Simulation summary

## Ge3VS8F48 [P-1]
r2SCAN+rVV10 results
remark: the magnetic order is undecided
magnetic moment: 0.02 μB/atom

## Sr2Si3 [P2_1/m]
r²SCAN results
magnetic moment: 0.00 μB/atom

## Mg2Cu3Zn [P6_3/mmc]
r²SCAN results
bulk modulus B: 98 GPa

## Ti4CoN2 [C2/m]
r2SCAN+rVV10 results
remark: the magnetic order is undecided
largest local moment: 0.83 μB
Js: 0.00 T
abs((N_↑ − N_↓)/(N_↑ + N_↓)) at EF: 0.00 %
energy of the lowest non-ferromagnetic order relative to the ferromagnetic state: -6 meV per magnetic atom

## CaZnBi2 [P4/nmm], (102) surface
r²SCAN results
γ_surf: 0.35 J m⁻²

## Y3SnSe2 [C2/c]
r²SCAN results
enthalpy of formation: -1.68 eV atom⁻¹

## FeIn8(PF6)7F6 [P1]
PBE0 results
enthalpy of formation: -2.56 eV atom⁻¹

## SrZr(PO4)2 [P-1]
r2SCAN+rVV10 results
enthalpy of formation: -3.11 eV atom⁻¹